Calculated properties

compound & symmetry & theory & result \\
\hline
cubic As1 Bi1 Cu6 S8 & F-43m, No. 216 & PET-MAD-S 1.6 (machine-learned potential) & G_VRH 20.94 GPa; isotropic Young's modulus in the Voigt–Reuss–Hill (VRH) scheme 57.51 GPa; highest Gamma-point phonon wavenumber of the calculated cell 308.0 cm-1; excess enthalpy over a mechanical mixture of P-43m Cu3AsS4 and P-43m Cu3BiS4 17.17 meV per atom; Hill-averaged Poisson ratio 0.374; longitudinal acoustic velocity (polycrystalline average) 4.573 km s⁻¹ \\
rhombohedral Ba3 Mo1 O9 W1 & R3c, No. 161 & PET-OMAD-S (machine-learned potential) & G_VRH 27.71 GPa; isotropic Young's modulus in the Voigt–Reuss–Hill (VRH) scheme 74.01 GPa; highest Gamma-point phonon wavenumber of the calculated cell 834.4 cm-1; excess enthalpy over a mechanical mixture of R-3c Ba3W2O9 and R-3c Ba3Mo2O9 -1.033 meV per atom; Hill-averaged Poisson ratio 0.335; longitudinal acoustic velocity (polycrystalline average) 4.045 km s⁻¹ \\
monoclinic Cd1 Cs1 Li1 O2 & C2/m, No. 12 & r2SCAN & G_VRH 13.76 GPa; isotropic Young's modulus in the Voigt–Reuss–Hill (VRH) scheme 37.76 GPa; Hill-averaged Poisson ratio 0.372; longitudinal acoustic velocity (polycrystalline average) 3.534 km s⁻¹; vt (polycrystal) 1.594 km s⁻¹; Debye temperature ΘD from the average sound velocity 206.4 K \\
trigonal Na1 Rh1 S2 & P-3m1, No. 164 & HSE12s & G_VRH 42.52 GPa; isotropic Young's modulus in the Voigt–Reuss–Hill (VRH) scheme 107.9 GPa; elastic constant C11 171.2 GPa; elastic constant C12 57.32 GPa; elastic constant C13 39.65 GPa; elastic constant C33 106.9 GPa \\
orthorhombic Ba1 Ga2 Te4 & Cccm, No. 66 & MACE-MPA-0 (machine-learned potential) & G_VRH 12.85 GPa; isotropic Young's modulus in the Voigt–Reuss–Hill (VRH) scheme 31.52 GPa; highest Gamma-point phonon wavenumber of the calculated cell 213.4 cm-1; Hill-averaged Poisson ratio 0.227; longitudinal acoustic velocity (polycrystalline average) 2.682 km s⁻¹; vt (polycrystal) 1.595 km s⁻¹ \\
monoclinic C3 Lu1 Sc3 & Cc, No. 9 & PBEsol & G_VRH 66.01 GPa; isotropic Young's modulus in the Voigt–Reuss–Hill (VRH) scheme 166.8 GPa; highest Gamma-point phonon wavenumber of the calculated cell 583.7 cm-1; excess enthalpy over a mechanical mixture of I-43d Sc4C3 and I-43d Lu4C3 9.807 meV per atom; Hill-averaged Poisson ratio 0.263; longitudinal acoustic velocity (polycrystalline average) 5.819 km s⁻¹ \\
hexagonal Ge2 Pd6 S1 & P-62m, No. 189 & PET-OMat-S (machine-learned potential) & G_VRH 28.35 GPa; isotropic Young's modulus in the Voigt–Reuss–Hill (VRH) scheme 79.69 GPa; elastic constant C11 180.4 GPa; elastic constant C12 143.7 GPa; elastic constant C13 128.5 GPa; elastic constant C33 138.2 GPa \\
tetragonal Mg2 Zn1 Zr2 & I4/mmm, No. 139 & MACE-MPA-0 (machine-learned potential) & G_VRH 29.95 GPa; isotropic Young's modulus in the Voigt–Reuss–Hill (VRH) scheme 77.08 GPa; elastic constant C11 93.61 GPa; elastic constant C12 36.29 GPa; elastic constant C13 52.74 GPa; elastic constant C33 72.32 GPa \\
rhombohedral F6 Ra1 Sn1 & R-3, No. 148 & PET-MAD-S 1.6+D3(BJ) (machine-learned potential) & G_VRH 22.01 GPa; isotropic Young's modulus in the Voigt–Reuss–Hill (VRH) scheme 56.97 GPa; elastic constant C11 87.72 GPa; elastic constant C12 26.73 GPa; elastic constant C13 19.22 GPa; elastic constant C33 110.1 GPa \\
monoclinic Al5 Co2 Rh2 Ru1 & P2/m, No. 10 & PET-OMat-S (machine-learned potential) & G_VRH 110.2 GPa; isotropic Young's modulus in the Voigt–Reuss–Hill (VRH) scheme 275.8 GPa; highest Gamma-point phonon wavenumber of the calculated cell 396.5 cm-1; excess enthalpy over a mechanical mixture of P2/m Ru3Co2Al5 and P2/m Rh3Co2Al5 -22.59 meV per atom; Hill-averaged Poisson ratio 0.251; longitudinal acoustic velocity (polycrystalline average) 6.753 km s⁻¹ \\
orthorhombic Ga1 Ge3 Ti2 & Amm2, No. 38 & PET-OMAD-S (machine-learned potential) & G_VRH 76.52 GPa; isotropic Young's modulus in the Voigt–Reuss–Hill (VRH) scheme 187.4 GPa; Hill-averaged Poisson ratio 0.225; longitudinal acoustic velocity (polycrystalline average) 5.615 km s⁻¹; vt (polycrystal) 3.347 km s⁻¹; Debye temperature ΘD from the average sound velocity 442.1 K \\
tetragonal Ca1 Ru3 Ta2 & P4/mmm, No. 123 & SevenNet-l3i5 (machine-learned potential) & G_VRH 42.14 GPa; isotropic Young's modulus in the Voigt–Reuss–Hill (VRH) scheme 114.6 GPa; elastic constant C11 223.7 GPa; elastic constant C12 102.9 GPa; elastic constant C13 102.5 GPa; elastic constant C33 174.9 GPa \\